Crystal  Symmetry  Functional  Calculated least direct gap [eV]  Calculated band gap with spin-orbit coupling [eV]
Na2ZnSnO4  Pc  HSE06 hybrid DFT  3.47  3.47